Calculated properties

Co in an interstitial position in sapphire (aluminum oxide) (defect charge +1, spin moment 2 μ_B, concentration 1·10²⁰ cm⁻³, RTA solution at T = 300 K, neglecting scattering by free electrons and holes) was studied in HSE06 (partly with r²SCAN force constants) + T-matrix and Boltzmann transport (remark: the same calculation in r2SCAN missed its lab check on dopants that give free carriers; the defect's scattering is probably a little low; leaves out scattering by the defect's spin or reorientation), where its phonon frequency (below which 50% of the heat is carried) equals 3.9 THz and its phonon mean free path (below which 50% of the heat is carried) equals 55 nm.
Within CCSD(T)//ωB97X-D3(BJ), cleavage of the CF3CHCF3–F bond in gas-phase CF3CHFCF3 (parent molecule: 1,1,1,2,3,3,3-heptafluoropropane) (remark: not checked against measurements) is found to have a bond dissociation energy at 0 K of 4.65 eV.
Within r²SCAN with semicore states, an In atom (bonded to 6 O at 2.05 to 2.46 Å) in amorphous In-Ga-Zn-O (In:Ga:Zn = 3:1:1) (quenched, defect-free, sample ID 5) (remark: such values missed their lab check, which had only other elements; a learned potential made the glass) is found to have a quadrupole coupling C_Q of ¹¹⁵In of -373 MHz.
Within harmonic transition-state theory on optB88-vdW//rev-vdW-DF2, the reaction Sc(CH3C(O)CHC(CH2)O)(acac)2* → Sc(acac)2* + CH3C(O)CHC(CH2)O* on Sc/Si-terminated ScSi(010) (axes c < a < b) (acac: acetylacetonate) (remark: the same calculation in rev-vdW-DF2 missed its lab check on barriers; the saddle has no imaginary mode on a rigid slab) is found to have a log10 of the forward rate constant in s⁻¹ (200 °C) of 4.1, a log10 of the forward rate constant in s⁻¹ (300 °C) of 5.6, a log10 of the forward rate constant in s⁻¹ (400 °C) of 6.7 and a log10 of the backward rate constant in s⁻¹ (300 °C, per site at unit coverages) of -1.9.
The Cl-Mo pair (Cl_Se–Mo_W) in 2H-tungsten diselenide (2H polytype, at the measured lattice, charge +1, atom: Se with 2 W at 2.52 Å, 1 Mo at 2.53 Å and 1 Cl at 3.24 Å, 2.5 Å from the defect) was studied in HSE06 ΔSCF on r²SCAN geometries (remark: such values missed their lab check, which had only other elements), where its core-level Se 3d binding-energy shift (relative to the perfect crystal) equals 0.41 eV.
Within PBEsol on rescaled r²SCAN geometries, (-201) cleavage of gallium(III) oxide (C2/m) (β-Ga2O3 structure, b < c < a, β = 104°, cleaved between atomic layers 1.07 Å apart, both surfaces Ga-terminated) (remark: not checked against measurements) is found to have a rigid work of separation (both faces together, unrelaxed) of 4.62 J/m² and a peak traction (in rigid separation, estimated at r2SCAN's peak opening) of 33.0 GPa.
An added O atom (bonded to 2 Si at 1.58 to 1.63 Å with an angle of 151°; 3.1 Å into the amorphous SiO2 from the SiO2/HfO2 interface nearest the channel's upper face) at interstitial O (charge -2; 3.1 Å into the amorphous SiO2 from the SiO2/HfO2 interface nearest the channel's upper face) in a stack of HfO2/SiO2 on Si(001) was studied in hybrid DFT (HSE06) (remark: one small model of the interface; includes a wider rearrangement of the stack; atoms move off their sites), where its intrinsic-atomic-orbital (IAO) charge of O (ground state) equals -0.92 e.
Within RPBE ΔSCF on r²SCAN+rVV10 geometries, a Ru atom (bonded to 6 C, and to 4 Mo of the surface) of intact adsorbed Ru(EtCp)2 on adsorbate-free Mo(110) (surface coverage 0.89 nm⁻²) (remark: not checked against measurements; partly dissociated, with a bond stretched by over 18%; less sure for a transition metal in a compound) is found to have a core-level Ru 3d5/2 binding-energy shift (relative to Ru bonded to 10 C in gaseous Ru(EtCp)2, after adding the adsorbate-free surface's work function) of -1.03 eV.